Simulation summary

In experiments on LaFeO3 (orthorhombic perovskite, Pnma), the saturation moment per atom is 0.0088 μB (single crystal, in a saturating field, weak ferromagnetic moment of canted antiferromagnet). At the r2SCAN level, cubic LaFeO3 [Pm-3m] shows a net spin moment of 0.85 μ_B/atom.